DFT results

PET-OMat-S (machine-learned potential) gives C54 TiSi2 (1 0 0) (8.4 Å slab) an E_surf of 2.00 J/m^2. DFT-LDA predicts that the (100) surface of In2AlAs2Sb (space group Imm2) (6.4 Å film) has an E_surf of 0.68 J/m^2. DFT-LDA gives the (001) surface of ScGaO3 (space group Pnma) (10.0 Å film) (remark: doubtful: it includes the strain energy of another functional's geometry) an E_surf of 1.84 J/m^2. PET-OMat-S (machine-learned potential) gives InGa4As5 (11-20) (space group R3m, no. 160) (6.1 Å slab) an E_surf of 0.53 J/m^2. WC gives the (11-20) surface of FePt (space group R-3m) (8.1 Å film) (remark: doubtful: it includes the strain energy of another functional's geometry) an E_surf of 2.45 J/m^2. SevenNet-l3i5 (machine-learned potential) predicts that HP3-SiS2 (1 1 0) (12.0 Å slab) has an E_surf of 0.48 J/m^2. PBE+D3(BJ) gives the (10-10) surface of NaBaBi (space group P-62m) (22.3 Å film) (remark: doubtful: it includes the strain energy of another functional's geometry) an E_surf of 0.69 J/m^2. As measured, ZrO2 (tetragonal, P42/nmc) has a mean surface energy of 0.9 J/m² (powder, nanostructure, surface enthalpy, nanocrystalline, area from XRD crystallite size, oxide melt solution calorimetry). vdW-DF gives the (100) surface of ZrO2 (space group P42/nmc) (5.4 Å film) an E_surf of 1.74 J/m^2. BLYP gives GaAlO3 (0001) (space group R-3, no. 148) (17.7 Å slab) (remark: doubtful: it includes the strain energy of another functional's geometry) an E_surf of 0.90 J/m^2. CHGNet 0.3.0 (machine-learned potential) predicts that orthorhombic MnP (0 0 1) (11.7 Å slab) has an E_surf of 0.92 J/m^2. SevenNet-l3i5 (machine-learned potential) predicts that the (010) surface of Hf4CN (space group Cmmm) (15.1 Å film) has an E_surf of 1.15 J/m^2. DFT (PBE) gives Sc4InN5 (1 0 0) (space group C2/m, no. 12) (18.4 Å slab) (remark: doubtful: it includes the strain energy of another functional's geometry) an E_surf of 3.28 J/m^2.